Q: What does DFT-HSE06 give for interstitial Fe in monoclinic HfO2 (space group P21/c) (charge 0, spin 1, about C1 symmetry, nucleus: Hf with 7 O at 2.10 to 2.24 Å and 1 Fe at 2.73 Å, 2.73 Å from the atom with the most spin) (remark: hardly checked against measurements for such a metal; the orbital term is left out, and may be large; the isotropic part lacks core polarization)?
A: The ¹⁷⁷Hf Fermi contact hyperfine interaction is -1.75 MHz and the dipolar ¹⁷⁷Hf hyperfine coupling constant T (A∥ = a_iso + 2T) is -2.54 MHz.